Compound, Symmetry, System, Method, Calculated direct band gap [eV], experiment
RbAlH₄, I-4m2, -, DFT-PBEsol, 4.020, -
pyrite-type MgTe2, Pa-3, +0.75% biaxial strain in the (111) plane, DFT (LDA), 0.943, -
WO3, P-421m, -, WC, 0.899, "WO3 (P21/c): smallest direct gap = 3.5 eV (direct optical gap, photoelectrochemical)"
Mg₃CdF₈, C2/m, lattice parameters set to Mg₃ZnF₈ values, LAK, 6.368, -